DFT results

Cu2CdSnTe4 (I-42m)
functional: r2SCAN+rVV10
rms displacement of Cu along c at 298 K: 0.145 angstrom
298 K rms displacement ⟨u_⊥c²⟩^(1/2) of copper atoms: 0.137 angstrom
rms displacement of Cd along c at 298 K: 0.137 angstrom
298 K rms displacement ⟨u_⊥c²⟩^(1/2) of cadmium atoms: 0.138 angstrom
rms displacement of Sn along c at 298 K: 0.107 angstrom
298 K rms displacement ⟨u_⊥c²⟩^(1/2) of tin atoms: 0.114 angstrom

As2BRb3 (C2/c)
functional: r2SCAN+rVV10
As rms displacement from equilibrium along a, ⟨u_a²⟩^(1/2), at 298 K: 0.147 angstrom
u_rms(As) along b at 298 K: 0.178 angstrom
rms displacement of As along c at 298 K: 0.144 angstrom